Within DFT (PBEsol), sphalerite-structure AlN:(Be,Ti) with 8.33 at.% Be and 8.33 at.% Ti relative to all cations (stress-free, one quasi-random Al40Be4Ti4N48 cell) (remark: not checked against measurements) is found to have a total energy difference with respect to the wurtzite phase of 32.5 meV per formula unit.